Simulation summary

Task: estimate the PET-OMat-S (machine-learned potential) result for SnGe$_3$Si$_2$N$_8$ (Imm2).
Answer: bulk elastic modulus 221 GPa